Task: estimate the HSE06+D3(BJ) result for O substituting for F (site 4 of 6) in MgBi2F12 in P-1 (1 in 24) (remark: doubtful: it includes the strain energy of another functional's geometry).
Answer: substitution energy E_sub 3.54 eV

Task: estimate the MACE-MPA-0 (machine-learned potential) result for neutral antisite W on the Se sublattice (WSe) (site 2 of 4) in NbSe₄Te₄W₃ in P3m1 (supercell size: 36 atoms, reference: pure elements) (remark: doubtful: it includes the strain energy of another functional's geometry).
Answer: defect formation enthalpy ΔHf 4.68 eV

Task: estimate the r²SCAN-L result for La2IrPd in Fm-3m (remark: doubtful: it includes the strain energy of another functional's geometry).
Answer: E_f -0.78 eV atom⁻¹

Task: estimate the DFT-r2SCAN result for an iron(0001) slab in R3̄m (film thickness 19.3 Å).
Answer: surface energy γ 2.95 J m⁻²
In experiments on Fe (phase not stated), the mean surface energy is 1.95 J/m² (crystal-vapour).

Task: estimate the r²SCAN-L result for a GaZr₂(101̄0) slab in P6₃/mmc (film thickness 4.2 Å).
Answer: work function Φ 3.62 eV

Q: What does PET-OMAD-S (machine-learned potential) give for BiPd₈Pt₂ in C2/m?
A: The volume is 15.4 Å³ per atom.

Task: estimate the DFT-PBEsol result for AgCu₃O₄ in Fmmm.
Answer: volume 11.5 Å³ per atom

Q: What does DFT-r2SCAN give for a Br-for-O substitution (BrO) (site 2 of 4) in α-strontium metatantalate (1 in every 24 substituted)?
A: The a is 11.24 Å, the b is 7.837 Å, the unit-cell edge length c is 5.601 Å, the average nearest-neighbor distance at the 2-coordinate dopant site is 2.514 Å and the per-atom volume change ΔV/V0 is 3.973 %.

Q: What does rVV10 give for a 2D slab of chromium disulfide in R3m (number of layers: 4)?
A: The cleavage energy is 0.48 J m⁻².

Q: What does DFT-PBEsol give for Fe3NiSi4 in R3?
A: The mean density of states in a window of roughly ±0.4 eV centred on EF is 0.613 states/eV per atom, the spin polarization near the Fermi level is -34.25 % and the largest single-site spin moment (m_max) is 0.652 μ_B.

Q: What does HISS give for an AsCaLi(001) slab in P4/nmm (film thickness 13.7 Å)?
A: The CBM depth below vacuum is 1.32 eV.

Task: estimate the optB88-vdW result for Bi₂Pd₉Zn in P4/mmm.
Answer: mean density of states in a window of roughly ±0.4 eV centred on EF 0.501 states/eV per atom

Q: What does DFT-PBEsol give for a film, in (110) orientation, of CuNi₂Sb (ca. 10 Å thick, outermost copper exchanged for gold)?
A: The work function Φ is 4.84 eV.

Task: estimate the DFT-HSE06 result for the (100) surface of Co2Ni3Al2 in C2/m (7.5 Å film).
Answer: mean density of states in a window of roughly ±0.2 eV centred on EF 0.206 states/eV per atom and spin polarization near the Fermi level -10.94 %

Q: What does DFT-PBEsol give for Cr₂Mo in P6₃/mmc?
A: The mean density of states in a window of roughly ±0.4 eV centred on EF is 1.335 states/eV per atom.

Task: estimate the DFT-HSE06 result for Se substituting for O (next to 1 Fe and 1 Ti) in SrBiFeTiO6 in R3 (1 in 24) (remark: not the ground state).
Answer: theoretical widest band gap in the vicinity of the Fermi level 2.562 eV, theoretical gap between the highest occupied and lowest unoccupied levels 2.562 eV, net magnetic moment of the simulation cell (spin only) 20 μ_B and largest single-site spin moment (m_max) 4.034 μ_B

Task: estimate the SOGGA result for ordered Sn₀.₆Si₀.₄ in Imma.
Answer: E_f 0.14 eV atom⁻¹

Task: estimate the vdW-DF3-opt2 result for an AgAlSr₂(010) slab in P2₁/m (film thickness 9.3 Å).
Answer: work function Φ 3.04 eV

Task: estimate the DFT-r2SCAN result for an Ag₃Au₂La₃(101̄0) slab in P6̄2m (film thickness 6.4 Å) (remark: doubtful).
Answer: mean density of states in a window of roughly ±0.2 eV centred on EF 0.705 states/eV per atom

Q: What does DFT-HSE06 give for ordered Si₄Sn₂.₅Ge₀.₅C in Amm2?
A: The theoretical band gap is 0.00 eV.

Task: estimate the DFT-HSE06 result for tin disulfide in R3̄m.
Answer: theoretical widest band gap in the vicinity of the Fermi level 2.265 eV and theoretical gap between the highest occupied and lowest unoccupied levels 2.265 eV
As measured, SnS2 (P-3m1) has a band gap of 2.2 eV (298 K, direct).

Task: estimate the PET-OMAD-S (machine-learned potential) result for Bi₂La₃Te in Immm.
Answer: E_f -1.07 eV atom⁻¹

Q: What does PET-OMat-S (machine-learned potential) give for a Ca₂IN₂(010) slab in C2/c (film thickness 8.1 Å)?
A: The surface energy γ is 0.46 J m⁻².

Q: What does DFT-HSE06 give for a neutral missing C atom (VC) in C₂PSc₆Se₃ in P1̄ (cell size N_atoms = 36)?
A: The mean density of states in a window of roughly ±0.4 eV centred on EF is 0.255 states/eV per atom.